{"formula": "Al2Ca", "sg": "No. 227", "case": "interstitial aluminum, Al-Al dumbbell on Al's site, lowest such form found", "xc": "RPBE + dilute-defect thermodynamics with r²SCAN vibrations", "remark": "not checked against measurements", "base-10 logarithm of the equilibrium number of defects per lattice site at 400 °C in the stoichiometric compound": -17.0, "lg cd at thermal equilibrium, 400 °C, +0.2 at.% Al off stoichiometry, cd per lattice site": -15.1, "lg cd at thermal equilibrium, 400 °C, +0.2 at.% Ca off stoichiometry, cd per lattice site": -19.4}